- MgO (Fm-3m), B on Mg's site next to F on O's site, in its lowest form at each charge: DD-r²SCAN (remark: the supercell may bias an open shell's anisotropy; not checked against measurements) min. slope of formation energy vs. (001) biaxial tensile strain across orientational variants of the defect, q = +1, E_F = VBM -69 meV/%, maximum dE_f/dε over defect orientations for biaxial tensile strain in the (001) plane, q = +1, E_F at the VBM -23 meV/%, strain derivative of the defect formation energy for uniaxial stress along [110] (tensile strain positive), charge state +1, E_F at the VBM, minimum over defect orientations -67 meV/%, maximum strain derivative of the defect formation energy over orientations, uniaxial tension along [110], charge state +1, Fermi level at the VBM 19 meV/%
- A-type La2O3, nickel atom occupying a lanthanum lattice site, ground-state configuration in each charge state: HSE06 hybrid DFT (remark: the supercell may bias an open shell's anisotropy; not checked against measurements) strain derivative of the defect formation energy, dE_f/dε, for biaxial tension in the (001) plane, q = -2, E_F at the VBM -127 meV/%, strain derivative of the defect formation energy for uniaxial stress along [100] (tensile strain positive), charge state -2, E_F at the VBM, minimum over defect orientations -38 meV/%, maximum strain derivative of the defect formation energy over orientations, uniaxial tension along [100], charge state -2, Fermi level at the VBM -9 meV/%
- monoclinic ZrO2, zirconium self-interstitial, ground-state configuration in each charge state: r2SCAN meta-GGA (remark: the supercell may bias an open shell's anisotropy; not checked against measurements) strain derivative of the defect formation energy, dE_f/dε, for biaxial tension in the (001) plane, q = +3, E_F at the VBM -196 meV/%, dE_f/dε (uniaxial stress ∥ [100], tensile ε > 0, q = +3, E_F = E_VBM) -28 meV/%
- HfO2 (Pca21), tungsten atom occupying a hafnium lattice site, ground-state configuration in each charge state: r2SCAN meta-GGA (remark: the supercell may bias an open shell's anisotropy; not checked against measurements) strain derivative of the defect formation energy, dE_f/dε, for biaxial tension in the (001) plane, q = +1, E_F at the VBM 76 meV/%, dE_f/dε (uniaxial stress ∥ [100], tensile ε > 0, q = +1, E_F = E_VBM) 2 meV/%
- β-Si3N4 (P63/m), Tc on Si's site, in its lowest form at each charge: DD-r²SCAN (remark: the supercell may bias an open shell's anisotropy; not checked against measurements) strain derivative of the defect formation energy, dE_f/dε, for biaxial tension in the (001) plane, q = +1, E_F at the VBM -138 meV/%, strain derivative of the defect formation energy for uniaxial stress along [100] (tensile strain positive), charge state +1, E_F at the VBM, minimum over defect orientations -92 meV/%, maximum strain derivative of the defect formation energy over orientations, uniaxial tension along [100], charge state +1, Fermi level at the VBM 3 meV/%
- bixbyite In2O3 (Ia-3), osmium atom occupying an indium lattice site, ground-state configuration in each charge state: r2SCAN meta-GGA (remark: the supercell may bias an open shell's anisotropy; not checked against measurements) strain derivative of the defect formation energy, dE_f/dε, for biaxial tension in the (001) plane, q = +2, E_F at the VBM 30 meV/%, strain derivative of the defect formation energy for uniaxial stress along [110] (tensile strain positive), charge state +2, E_F at the VBM, minimum over defect orientations -3 meV/%, maximum strain derivative of the defect formation energy over orientations, uniaxial tension along [110], charge state +2, Fermi level at the VBM 23 meV/%
- ZrHfO4 (Pc), tantalum atom occupying a hafnium lattice site, ordered alloy, ground-state structure in each charge state: HSE06 hybrid DFT (remark: the supercell may bias an open shell's anisotropy; not checked against measurements) strain derivative of the defect formation energy, dE_f/dε, for biaxial tension in the (001) plane, q = -1, E_F at the VBM -5 meV/%, dE_f/dε (uniaxial stress ∥ [100], tensile ε > 0, q = -1, E_F = E_VBM) 32 meV/%
- cubic Y2O3 (Ia-3), interstitial O, in its lowest form at each charge: HSE06 hybrid DFT (remark: the supercell may bias an open shell's anisotropy; not checked against measurements) min. slope of formation energy vs. (001) biaxial tensile strain across orientational variants of the defect, q = +1, E_F = VBM -103 meV/%, maximum dE_f/dε over defect orientations for biaxial tensile strain in the (001) plane, q = +1, E_F at the VBM -53 meV/%, strain derivative of the defect formation energy for uniaxial stress along [110] (tensile strain positive), charge state +1, E_F at the VBM, minimum over defect orientations -79 meV/%, maximum strain derivative of the defect formation energy over orientations, uniaxial tension along [110], charge state +1, Fermi level at the VBM -4 meV/%
- α-Al2O3, interstitial cobalt atom, ground-state configuration in each charge state: HSE06 hybrid DFT (remark: the supercell may bias an open shell's anisotropy; not checked against measurements) strain derivative of the defect formation energy, dE_f/dε, for biaxial tension in the (001) plane, q = +2, E_F at the VBM 2 meV/%, dE_f/dε (uniaxial stress ∥ [100], tensile ε > 0, q = +2, E_F = E_VBM) 1 meV/%
- anatase TiO2, chromium atom occupying a titanium lattice site, ground-state configuration in each charge state: HSE06 hybrid DFT (remark: the supercell may bias an open shell's anisotropy; not checked against measurements) biaxial strain coefficient of the formation energy, (001) plane, tensile strain positive, charge state q = 0 -2 meV/%, strain derivative of the defect formation energy for uniaxial stress along [100] (tensile strain positive), charge state 0, minimum over defect orientations -36 meV/%, strain derivative of the defect formation energy for uniaxial stress along [100] (tensile strain positive), charge state 0, maximum over defect orientations 34 meV/%
- α-quartz SiO2, chromium atom occupying a silicon lattice site, ground-state configuration in each charge state: r2SCAN meta-GGA (remark: the supercell may bias an open shell's anisotropy; not checked against measurements) strain derivative of the defect formation energy, dE_f/dε, for biaxial tension in the (001) plane, q = -1, E_F at the VBM -84 meV/%, strain derivative of the defect formation energy for uniaxial stress along [100] (tensile strain positive), charge state -1, E_F at the VBM, minimum over defect orientations -51 meV/%, maximum strain derivative of the defect formation energy over orientations, uniaxial tension along [100], charge state -1, Fermi level at the VBM -2 meV/%
- zircon-type HfSiO4, lanthanum atom occupying a hafnium lattice site, ground-state configuration in each charge state: HSEsol (remark: the supercell may bias an open shell's anisotropy; not checked against measurements) biaxial strain coefficient of the formation energy, (001) plane, tensile strain positive, charge state q = 0 -325 meV/%, strain derivative of the defect formation energy for uniaxial stress along [100] (tensile strain positive), charge state 0, minimum over defect orientations -169 meV/%, strain derivative of the defect formation energy for uniaxial stress along [100] (tensile strain positive), charge state 0, maximum over defect orientations -138 meV/%
- β-Ga2O3, rhenium atom occupying a gallium lattice site, ground-state configuration in each charge state: HSE06 hybrid DFT (remark: the supercell may bias an open shell's anisotropy; not checked against measurements) strain derivative of the defect formation energy, dE_f/dε, for biaxial tension in the (001) plane, q = +1, E_F at the VBM -79 meV/%, dE_f/dε (uniaxial stress ∥ [100], tensile ε > 0, q = +1, E_F = E_VBM) -9 meV/%
- cassiterite (SnO2), gallium atom occupying a tin lattice site paired with an interstitial hydrogen atom, ground-state configuration in each charge state: HSE06 hybrid DFT (remark: the supercell may bias an open shell's anisotropy; not checked against measurements) strain derivative of the defect formation energy, dE_f/dε, for biaxial tension in the (001) plane, q = +1, E_F at the VBM -10 meV/%, strain derivative of the defect formation energy for uniaxial stress along [100] (tensile strain positive), charge state +1, E_F at the VBM, minimum over defect orientations -22 meV/%, maximum strain derivative of the defect formation energy over orientations, uniaxial tension along [100], charge state +1, Fermi level at the VBM 18 meV/%
- InGaZnO4 (P2/m), Li on Zn's site next to Sn on In's site, with its cations ordered, in its lowest form at each charge: DD-r²SCAN (remark: the pair may not be bound; the supercell may bias an open shell's anisotropy; not checked against measurements) strain derivative of the defect formation energy, dE_f/dε, for biaxial tension in the (001) plane, q = +2, E_F at the VBM 163 meV/%, dE_f/dε (uniaxial stress ∥ [100], tensile ε > 0, q = +2, E_F = E_VBM) 28 meV/%
- alpha-quartz GeO2, hafnium atom occupying a germanium lattice site, ground-state configuration in each charge state: HSE06 hybrid DFT (remark: the supercell may bias an open shell's anisotropy; not checked against measurements) strain derivative of the defect formation energy, dE_f/dε, for biaxial tension in the (001) plane, q = +1, E_F at the VBM -43 meV/%, strain derivative of the defect formation energy for uniaxial stress along [100] (tensile strain positive), charge state +1, E_F at the VBM, minimum over defect orientations -36 meV/%, maximum strain derivative of the defect formation energy over orientations, uniaxial tension along [100], charge state +1, Fermi level at the VBM 18 meV/%